DFT results

hybrid DFT (HSE06) gives a Ga atom (bonded to 2 N at 1.91 to 1.94 Å and 1 Ga at 2.47 Å; 2.5 Å from the defect's centre; 1.4 Å into the GaN from the interface at the Ga face (0001) of GaN) at an N vacancy with added F (charge 0; 0.2 Å into the GaN from the interface at the Ga face (0001) of GaN) in a stack of SiO2/GaN system (polar GaN orientations) (remark: one small model of the interface) a ground-state intrinsic atomic orbital (IAO) charge on the gallium atom of 0.66 e.